Task: estimate the DFT-r2SCAN result for In2Al2SbPAs2 in #6.
Answer: a 5.926 angstrom, b 4.198 angstrom, lattice parameter c 8.444 angstrom and interaxial angle β in the conventional cell 90.30 °

Q: What does DFT-PBE give for ScNbSi4 in Amm2?
A: The a is 3.628 angstrom, the b is 3.638 angstrom, the lattice parameter c is 14.35 angstrom, the density is 4.386 g/cc, the avg. NN distance r_NN is 2.545 angstrom and the minimum distance between any two atoms is 2.397 angstrom.

Task: estimate the DFT-PBE result for SnGeSi14 in #111.
Answer: a 5.560 angstrom and lattice parameter c 11.09 angstrom

Task: estimate the r²SCAN+D3(BJ) result for TaSn2S5Se in #156.
Answer: a 3.584 angstrom and lattice parameter c 17.93 angstrom

Q: What does DFT-PBEsol give for TiGaAl intermetallic in #109?
A: The a is 3.911 angstrom and the lattice parameter c is 24.13 angstrom.

Q: What does PBE+D3(BJ) give for Bi_Sn in ZrSnSe3Te in #156 (1 in 4)?
A: The a is 3.852 angstrom, the lattice parameter c is 12.36 angstrom, the doped-site bond distance d_avg, averaged over the 6 nearest neighbours is 2.856 angstrom and the volume change per atom is 1.529 %.

Task: estimate the DFT-PBEsol result for W_Ta in tantalum sulfide (Ta2S5) in #59 (1 in 8) (remark: doubtful).
Answer: a 4.584 angstrom, b 14.27 angstrom, lattice parameter c 5.627 angstrom and volume change per atom -1.122 %

Task: estimate the DFT-PBEsol result for Cd_Li (site 2 of 2) in 9R Li in #166 (1 in 48).
Answer: a 3.067 angstrom, lattice parameter c 22.22 angstrom, doped-site bond distance d_avg, averaged over the 12 nearest neighbours 2.979 angstrom and volume change per atom -1.443 %

Task: estimate the DFT-PBE result for beryllium cadmium mercury selenide (BeCd2HgSe4) in #6.
Answer: a 6.915 angstrom, b 4.169 angstrom, lattice parameter c 7.335 angstrom, density 5.891 g/cc, avg. NN distance r_NN 2.469 angstrom and average nearest-neighbor distance around Hg (CN = 4) 2.729 angstrom

Q: What does DFT-PBEsol give for Sn_P in InBNP in #156 (11.1% Sn)?
A: The a is 3.359 angstrom, the lattice parameter c is 5.740 angstrom, the doped-site bond distance d_avg, averaged over the 3 nearest neighbours is 2.288 angstrom and the volume change per atom is 2.258 %.

Task: estimate the DFT-PBEsol result for Zn_In (site 2 of 2) in scandium indium aluminum oxide (ScIn2AlO6) in #146 (25% Zn).
Answer: a 5.228 angstrom, lattice parameter c 13.98 angstrom, doped-site bond distance d_avg, averaged over the 6 nearest neighbours 2.151 angstrom and volume change per atom -1.790 %

Task: estimate the DFT-PBEsol result for Ge2Si in #156.
Answer: a 3.942 angstrom and lattice parameter c 19.53 angstrom

Q: What does DFT-PBEsol give for O_N (site 1 of 4) in indium gallium nitride (InGa3N4) in #156 (1 in 16)?
A: The a is 3.255 angstrom, the lattice parameter c is 10.79 angstrom, the doped-site bond distance d_avg, averaged over the 4 nearest neighbours is 2.095 angstrom and the volume change per atom is 0.306 %.

Task: estimate the DFT-r2SCAN result for Hg substituting for Ga (site 2 of 4) in Ga4AlAs5 in Cm (1 in 12).
Answer: a 6.977 angstrom, b 4.032 angstrom, lattice parameter c 16.57 angstrom, doped-site bond distance d_avg, averaged over the 4 nearest neighbours 2.589 angstrom and volume change per atom 1.324 %

Task: estimate the DFT (LDA) result for P_C in cobalt carbide (Co2C) in #58 (25% P).
Answer: a 3.801 angstrom, b 4.791 angstrom, lattice parameter c 3.030 angstrom, doped-site bond distance d_avg, averaged over the 6 nearest neighbours 2.166 angstrom and volume change per atom 5.443 %

Task: estimate the DFT-PBE result for Fe3Co2Pt intermetallic in #123.
Answer: a 2.763 angstrom, lattice parameter c 9.678 angstrom, density 10.80 g/cc, avg. NN distance r_NN 2.493 angstrom and minimum distance between any two atoms 2.431 angstrom

Task: estimate the PBE+D3(BJ) result for InAsS4 in #10.
Answer: a 5.568 angstrom, b 3.529 angstrom, lattice parameter c 6.249 angstrom, density 4.302 g/cc, avg. NN distance r_NN 2.459 angstrom and interaxial angle β in the conventional cell 91.84 °

Q: What does DFT-PBE give for NbMo2 intermetallic in #164?
A: The a is 4.516 angstrom, the lattice parameter c is 2.792 angstrom, the density is 9.590 g/cc, the avg. NN distance r_NN is 2.764 angstrom and the minimum distance between any two atoms is 2.758 angstrom.

Q: What does DFT-PBE give for a two-dimensional crystal of molybdenum telluride (MoTe2)?
A: The a is 3.546 angstrom and the geometric thickness (center to center of the outermost atoms) is 3.612 angstrom.

Q: What does DFT-PBEsol give for AgCu2Sn in Pmmn?
A: The a is 4.417 angstrom, the b is 5.803 angstrom, the lattice parameter c is 4.780 angstrom, the density is 9.587 g/cc, the avg. NN distance r_NN is 2.699 angstrom and the minimum distance between any two atoms is 2.699 angstrom.

Q: What does DFT-r2SCAN give for IrO2 in P42/mnm?
A: The a is 4.507 angstrom and the lattice parameter c is 3.178 angstrom.
In experiments on it, a = 4.498, c = 3.154 Å (tetragonal).

Task: estimate the DFT-r2SCAN result for Sn_Al (site 7 of 7) in Al7P2As5 in #160 (1 in 28).
Answer: a 3.985 angstrom, lattice parameter c 68.27 angstrom, doped-site bond distance d_avg, averaged over the 4 nearest neighbours 2.611 angstrom and volume change per atom 0.713 %

Task: estimate the DFT-PBE result for Zn_Al (6-fold site) in indium gallium aluminum oxide (InGaAl2O6) in #8 (1 in 6).
Answer: a 12.67 angstrom, b 3.140 angstrom, lattice parameter c 5.905 angstrom, doped-site bond distance d_avg, averaged over the 6 nearest neighbours 2.187 angstrom and volume change per atom 2.613 %

Q: What does DFT-PBEsol give for Hf substituting for Ti in TiB in Pnma (12.5% Hf)?
A: The a is 6.122 angstrom, the b is 3.057 angstrom, the lattice parameter c is 4.579 angstrom, the doped-site bond distance d_avg, averaged over the 7 nearest neighbours is 2.429 angstrom and the volume change per atom is 2.967 %.